Compound  Symmetry  Method  Remark  Formation energy referenced to the Cmcm phases of MoRh2 and WRh2 [meV per atom]
Mo3WRh8  Cm  BEEF-vdW  doubtful: it includes the strain energy of another functional's geometry  -0.040